Task: estimate the r²SCAN+rVV10 result for a substrate-free HfO2 film with a thickness of 5 cation layers, cut parallel to the (111) plane of the polar Pca21 crystal (c-axis polarization, 1 HF added to each side of the slab, in-plane cell area 45 Å²) (remark: not checked against measurements).
Answer: mean cation Bader charge in cation layer 1 (counted from the polarization's positive face) 2.66 e, mean cation Bader charge in cation layer 2 (counted from the polarization's positive face) 2.67 e, mean cation Bader charge in cation layer 3 (counted from the polarization's positive face) 2.66 e, mean cation Bader charge in cation layer 4 (counted from the polarization's positive face) 2.67 e and mean cation Bader charge in cation layer 5 (counted from the polarization's positive face) 2.66 e

Q: What does r²SCAN+rVV10 give for a free-standing (-101) film of 8 cation layers cut from monoclinic (P21/c) ZrO2 (at -1.5% biaxial strain, bare) (remark: not checked against measurements)?
A: The mean cation Bader charge in cation layer 1 (counted from the surface, mean of both faces) is 2.61 e, the mean cation Bader charge in cation layer 2 (counted from the surface, mean of both faces) is 2.67 e, the mean cation Bader charge in cation layer 3 (counted from the surface, mean of both faces) is 2.67 e and the mean cation Bader charge in cation layer 4 (counted from the surface, mean of both faces) is 2.67 e.